Computed values

Formula, Symmetry, Method, Average volume per atom [Å³/atom]
W3V3Nb2, "Cmmm, No. 65", DFT (PBEsol), 15.1
ReU3O12, "Im-3m, No. 229", DFT (PBEsol), 16.6
ScSrAs, "P4/nmm, No. 129", r2SCAN+D3(BJ)-ATM, 28.9
Rh3IrMo8Nb4, "Cm, No. 8", PET-MAD-S 1.6 (machine-learned potential), 15.8